crystal	symmetry	method	result
monoclinic Hg4OF2	Cc	r²SCAN+rVV10	ΔEf -0.90 eV atom⁻¹
tetragonal La2Mn3FeSi4	P-4m2	r2SCAN meta-GGA	cell volume per atom 17.9 A^3/atom
tetragonal ordered MgTe0.5S0.5	P4_12_12	DFT (PBE)	magnetic moment per atom 0.00 μB per atom
nickeline (NiAs)	P6_3/mmc	r2SCAN meta-GGA	G 58 GPa; modulus of elasticity in tension 153 GPa